Computed values

Calculations on TaSiC2 in R3m with DFT-r2SCAN yield a lattice constant a of 3.203 Å and a lattice constant c of 16.59 Å.
With DFT-PBEsol, we obtain for a Se atom occupying a Cl lattice site in CsHClF in Ima2 (1 of 8 replaced) a lattice constant a of 8.444 Å, a lattice constant b of 7.116 Å, a lattice constant c of 6.473 Å, a mean distance from the doped site to its nearest neighbour of 1.880 Å and a change in volume per atom of 0.033 %.